Calculated properties

| Crystal | Symmetry | System | Theory | Remark | Result |
|---|---|---|---|---|---|
| Ir | Fm-3m | vacancy-trapped sulfur, S neighboring 8 Ir, incl. vacancy formation, μ_S from S2(g) | RPBE on rescaled r2SCAN geometries | not checked against measurements | solution energy (without zero-point energy) 1.92 eV; solution energy (with zero-point energy from r2SCAN) 1.94 eV |
| bare Cu(111) surface | - | reaction Hf(NMe2)4 → C8H23HfN4* + H* (by C-H scission; Hf(NMe2)4 = tetrakis(dimethylamido)hafnium) at a full inhibitor layer of methanesulfonic acid (bound by MeSO3H → CH3SO3* + ½ H2; 5.4 per nm²), less one molecule per cell,, cell footprint 1.48 nm², gas pressure set to 10 Pa | transition-state theory on rev-vdW-DF2//r2SCAN+rVV10 | not checked against measurements; an unconfirmed saddle; assumes that the H is carried off; the inhibitors move aside, over an unknown barrier; the reference layer relaxed to a lower form; with estimated vibrations | log10 of the net rate per site in s⁻¹, ignoring competing reactions (150 °C) 1.5; log10 of the net rate per site in s⁻¹, ignoring competing reactions (250 °C) 0.2; log10 of the net rate per site in s⁻¹, ignoring competing reactions (350 °C) -0.7 |
| MgAg2In | Fm-3m | r2SCAN structure | PBEsol + Boltzmann transport with a constant mean free path | the same calculation in r2SCAN missed its lab check; the lattice has imaginary phonons at 295 K in one or more functionals | ordinary weak-field Hall coefficient at 295 K (negative if electron-like) 2.25 ×10⁻¹⁰ m³/C |
| bare Ru(0001) surface | - | bis(ethylcyclopentadienyl)ruthenium adsorbed on a full inhibitor layer of trimethoxy(propyl)silane (bound by Si(nPr)(OMe)3 → SiC6H15O3* + ½ H2; 1.9 per nm²), less one molecule per cell,, supercell area of 1.57 nm² | optB88-vdW//r2SCAN+rVV10 | not checked against measurements | molecular adsorption energy (negative if bound) -1.13 eV |
| isolated system of one neutral oxygen atom and one neutral krypton atom | - | lowest-energy state found, zero impact parameter, as a function of c.m. collision energy | scalar-relativistic CCSD(T) | not checked against measurements | distance of closest approach (at 1 eV) 2.112 Å; distance of closest approach (at 3 eV) 1.499 Å; distance of closest approach (at 10 eV) 1.265 Å; distance of closest approach (at 30 eV) 1.065 Å; distance of closest approach (at 100 eV) 0.845 Å; distance of closest approach (at 300 eV) 0.635 Å |
| P42/nmc ZrO2 containing 1.56% uncompensated V_O per O site | - | epitaxially matched to polar-phase (111) at 0% in-plane biaxial strain, oriented to minimize its own energy, Zr32O63 cell | r2SCAN+rVV10 | not checked against measurements | computed band gap (counting any defect levels) 1.59 eV |
| hexagonal La2O3 | P-3m1 | Sr-for-La substitution | hybrid DFT (HSE06) | r2SCAN misplaces the host's 4f levels; the host's gap may be too narrow; not checked against measurements | transition level above valence band (+1/-1) 1.02 eV; transition level below conduction band (+1/-1) 4.26 eV |
| InGaZnO4 quenched into the amorphous state at 270 K ps⁻¹ | - | In atom (neighbours O at 2.13, 2.14, 2.14, 2.15, 2.39 and 2.57 Å; nearest metal Ga at 3.00 Å; 4.71 Å from the defect) at an O vacancy (charge +1; the missing O was bonded to 1 Ga and 2 Zn; nearest metals Ga at 1.6 Å, Zn at 2.0 Å, Zn at 2.4 Å, Ga at 2.7 Å and Ga at 2.7 Å) | HSE06 on r2SCAN geometries | not checked against measurements; a learned potential made the glass; this method's Ga and In couplings were 30 to 70% too small in two measured radicals; the isotropic part lacks core polarization; this form is never the stable one in HSE06 | isotropic ¹¹⁵In hyperfine coupling 47.6 MHz; principal ¹¹⁵In hyperfine value (smallest in size) 46.5 MHz; principal ¹¹⁵In hyperfine value (middle in size) 46.5 MHz; principal ¹¹⁵In hyperfine value (largest in size) 49.7 MHz |